DFT (r2SCAN) predicts that Ta-for-Cu substitution at the (211) twin boundary in θ-CuAl$_2$ (most stable solute configuration, Γ = 1/0.74 atoms/nm²) (remark: a lower, rearranged form isn't counted) has a smallest Ta-Cu spacing around the Ta solute of 2.49 Å, a smallest Ta-Al spacing around the Ta solute of 2.57 Å and a Voronoi atomic volume of segregated Ta of 14.2 Å³.